Simulation summary

AlGa3NAs3 in Amm2, #38 by r2SCAN => mean density of states in a window of roughly ±0.2 eV centred on EF 0.084 states/eV per atom
Ti2SrKO6 in P4/mmm, #123 by WC => mean density of states in a window of roughly ±0.2 eV centred on EF 0.440 states/eV per atom
Zr4GeC2As in P-6m2, #187 by HSE03 => mean density of states in a window of roughly ±0.2 eV centred on EF 0.309 states/eV per atom
AuNi2CdN in P4/mmm, #123 by r2SCAN+rVV10 => mean density of states in a window of roughly ±0.2 eV centred on EF 0.692 states/eV per atom
W4SiC2P in P-6m2, #187, lattice fixed to that of Nb4SiC2P by SCAN => mean density of states in a window of roughly ±0.2 eV centred on EF 0.517 states/eV per atom
NiAl2 in Immm by HSE06 => mean density of states in a window of roughly ±0.2 eV centred on EF 0.205 states/eV per atom, mean magnitude of the group velocity on the Fermi surface 9.724 10⁵ m/s
Ni5GaAs in P4/mmm by BEEF-vdW => mean density of states in a window of roughly ±0.2 eV centred on EF 0.245 states/eV per atom
PtAg5 in Cmmm, #65, lattice fixed to that of Rh5Pt by r2SCAN => mean density of states in a window of roughly ±0.2 eV centred on EF 0.221 states/eV per atom
NiYB2 in Amm2, #38, at 2 GPa by PBEsol => mean density of states in a window of roughly ±0.2 eV centred on EF 0.673 states/eV per atom, mean magnitude of the group velocity on the Fermi surface 2.592 10⁵ m/s
Mo3Nb in Fm-3m, #225 by r2SCAN => mean density of states in a window of roughly ±0.2 eV centred on EF 0.507 states/eV per atom, mean magnitude of the group velocity on the Fermi surface 7.091 10⁵ m/s, direction-averaged Drude plasma frequency 7.773 eV, ρ0λ averaged over transport directions 6.957 10⁻¹⁶ Ω m²
Pt3Ag5 in R-3m by optB88-vdW (remark: doubtful) => mean density of states in a window of roughly ±0.2 eV centred on EF 0.377 states/eV per atom
Sn4Ga2Co2SrBa in Amm2, #38 by PBEsol => mean density of states in a window of roughly ±0.2 eV centred on EF 0.664 states/eV per atom, GH 30.13 GPa, Young's modulus (Voigt–Reuss–Hill average) 78.61 GPa, isotropic Poisson ratio (VRH) 0.305, longitudinal sound speed in the polycrystalline material 3.903 km/s, aggregate shear-wave velocity VS 2.069 km/s
TiCuAl4 in Cmmm by MS1 => mean density of states in a window of roughly ±0.2 eV centred on EF 0.459 states/eV per atom
RuWV4 in Cmmm, #65, biaxially strained by -3% in the (001) plane by HSEsol => mean density of states in a window of roughly ±0.2 eV centred on EF 0.375 states/eV per atom, strain-induced change in total energy 34.94 meV per atom, average of the two in-plane principal stresses (tension taken as positive) -14.83 GPa
InCu2Mg3 in P4/mmm, #123, biaxially strained by +1.5% in the (001) plane by HSE12 => mean density of states in a window of roughly ±0.2 eV centred on EF 0.268 states/eV per atom
Hf2AlSi2 in Immm, +0.8% biaxial strain in the (010) plane by SG4 => mean density of states in a window of roughly ±0.2 eV centred on EF 0.410 states/eV per atom, strain-induced change in total energy 1.707 meV per atom, average of the two in-plane principal stresses (tension taken as positive) 2.068 GPa